a film of cubic VH₂(111) on hexagonal MnTe(101̄0) was studied in r2SCAN+rVV10, where its closest atomic contact across the interface equals 2.00 Å.
Within r2SCAN+rVV10, Pm-3m HfRu(111) on R-3m Pt3Te4(0001) is found to have an interfacial work of separation of 2.42 J/m2, a closest atomic contact across the interface of 2.60 Å and a CPD of -0.55 eV.